Calculated properties

Nb₂Ni₇ (space group C2/m), (001) surface, slab: large by RPBE -> RPBE adsorption energy of O -0.955 eV
Ca2Al2O5 (space group Ima2) by r2SCAN+rVV10 -> CBM effective mass 0.51 m_0
Ge5Te6 (space group P-31c) by DFT-r2SCAN -> volume per atom 31.3 Å^3/atom
OF₂ (space group Pnma) by HSE06+D3 -> calculated Eg (direct) 6.27 eV, ρ 1.74 g/cm^3, E_hull (compound itself excluded from the hull) 75 meV/atom
La₂WN₃ (space group C2/m) by DFT-r2SCAN -> ρ 8.90 g/cm^3, E_hull (compound itself excluded from the hull) 52 meV/atom, cohesive energy of the solid 6.33 eV/atom, electronic DOS g(EF) 0.23 per eV per atom
CaAgAsO₄ (space group Pnma) by DFT-HSE06 -> calculated Eg (direct) 3.46 eV
B2 CoGa by DFT-r2SCAN -> ρ 9.17 g/cm^3, E_hull (compound itself excluded from the hull) -13 meV/atom, cohesive energy of the solid 3.97 eV/atom, electronic DOS g(EF) 0.31 per eV per atom
Hf2NbAl (space group Cmcm), (111) surface by DFT-r2SCAN -> surface energy per unit area 2.20 J/m2
RuIr2 (space group Immm) by DFT-r2SCAN -> calculated Eg 0.00 eV
Tl₂CdBr₂Cl₂ (space group Ama2), (010) surface by r2SCAN+rVV10 -> surface energy per unit area 0.24 J/m2
MgSO₄ (space group Cmcm) by r2SCAN+U, scaled to measurement -> photoluminescence (PL) emission energy of divalent manganese from r2SCAN with a Hubbard U correction 1.96 eV
Nb2Fe3Co (space group P63/mmc), (10-10) surface by DFT-r2SCAN -> non-dissociative H₂O adsorption energy with the r2SCAN functional -0.84 eV
LiBaSb (space group P63/mmc), temperature: 300 by DFT-r2SCAN -> r2SCAN Boltzmann-transport lattice thermal conductivity κl along the best-conducting direction at room temperature 3.69 W/(m K), average LTC at room temperature excluding isotope scattering, from r2SCAN Boltzmann transport calculations 3.61 W/(m K), four-phonon scattering fraction for heat-carrying modes at room temperature from the Boltzmann transport equation with r2SCAN 26.1 %, Λ50 at room temperature (phonon BTE, r2SCAN) 24.5 nm, a-axis lattice thermal conductivity at room temperature (r2SCAN, phonon BTE) 3.69 W/(m K), component of the lattice thermal conductivity tensor along b at room temperature (DFT-r2SCAN, BTE) 3.69 W/(m K)
Er2Hf2O7 (space group Fd-3m) by DD-RSH-CAM (remark: 4f levels left out) -> calculated Eg 5.65 eV
Fe3Co5 (space group P4/mmm) by DFT-r2SCAN -> largest site-resolved magnetic moment 3.06 μ_B, net magnetization 2.32 T, magnitude of the spin polarisation of the Fermi-level density of states 54 %, energy of the lowest non-ferromagnetic order relative to the ferromagnetic state 136 meV per magnetic atom
Zr₂Ta₃Ge₄ (space group Pnma), (120) surface by DFT-r2SCAN -> work function 4.14 eV
Na3ZrTaSi3O12 (space group Cc) by DFT-r2SCAN -> ρ 3.92 g/cm^3, E_hull (compound itself excluded from the hull) 29 meV/atom, cohesive energy of the solid 6.21 eV/atom
half-Heusler MgCuBi (space group F4̄3m), (110) surface, sites: 1 by RPA, on RPBE's structures -> ΔE_H* (RPA) -0.12 eV
Mg₃In (space group R3̄m), (101̄4) surface by DFT-r2SCAN -> work function 3.83 eV
Cs2CaH4 (space group I4/mmm) by r2SCAN+rVV10 -> shear modulus μ 11 GPa, elastic modulus 26 GPa
Sc₄HfN₄ (space group C2/m) by DFT-r2SCAN -> ΔEf -1.94 eV/atom
Mg4AgIn7 (space group C2/m) by r2SCAN+rVV10 -> calculated Eg 0.00 eV
Nb3Cu2 (space group I4/mmm), (001) surface by RPBE -> RPBE adsorption energy of H -0.44 eV, RPBE adsorption energy of N -1.25 eV, ΔE_H* − ΔE_N* (RPBE) 0.807 eV
BaCu₃Ga₂ (space group Cmcm), (110) surface by DFT-r2SCAN (remark: on the Cu side of (110), N next to Ba and Cu, H to Cu) -> final-state energy for NH₃ dissociation onto adjacent sites (r2SCAN) -1.19 eV
HfNbB₂ (space group Amm2) by DFT-r2SCAN -> shear modulus μ 187 GPa, elastic modulus 442 GPa
BiCu8Ga7O16 (space group P1), (010) surface by DFT-r2SCAN (remark: may be polar) -> surface energy per unit area 0.81 J/m2
InV₃O₉ (space group C2/c), (101) surface by r2SCAN+U -> E_ads (H₂O, metal/metalloid ion site) -1.13 eV
AgAl₃As₂Te₂ (space group P4̄m2) by HSE06 with spin-orbit coupling where it matters, averaged at 300 K, over all directions -> ⟨mh*⟩ (HSE06) 0.67 m_0
Cu₂ZnSiSe₂S₂ (space group Pc) by DFT-HSE06 -> calculated Eg 2.54 eV
NdGa3 (space group P63/mmc), (10-12) surface by DFT-r2SCAN -> surface energy per unit area 1.13 J/m2
Sr₂LaBiO₆ (space group P2₁/c), (113̄) surface by r2SCAN+rVV10 (remark: about 0.8 eV less on a face of like energy) -> semi-local DFT electron affinity (EA) 3.24 eV, semi-local DFT ionization potential (IP) 5.78 eV
BaCeI₆ (space group P3̄1c) by r2SCAN+rVV10 -> shear modulus μ 5 GPa, elastic modulus 13 GPa